Computed values

Formula & Case & Theory & Remark & Total ionisation cross section σ$_{ion}$ for 10 eV electrons [Å²] & Total ionisation cross section σ$_{ion}$ for 12 eV electrons [Å²] & Total ionisation cross section σ$_{ion}$ for 15 eV electrons [Å²] & Total ionisation cross section σ$_{ion}$ for 20 eV electrons [Å²] & Total ionisation cross section σ$_{ion}$ for 30 eV electrons [Å²] & Total ionisation cross section σ$_{ion}$ for 50 eV electrons [Å²] \\
\hline
gaseous GeH2(AsH3) & name: (arsine)dihydridogermanium & binary-encounter-Bethe (BEB) theory on Hartree-Fock orbitals with an ωB97M-V threshold & not checked against measurements & 0.613 & 1.47 & 3.09 & 5.66 & 8.64 & 10.2 \\
gaseous MoI2 & name: molybdenum diiodide & binary-encounter-Bethe (BEB) theory on Hartree-Fock orbitals with an ωB97M-V threshold & not checked against measurements; Hartree-Fock's electronic state may differ from DFT's & 0.243 & 1.88 & 4.98 & 8.94 & 13.1 & 15.4 \\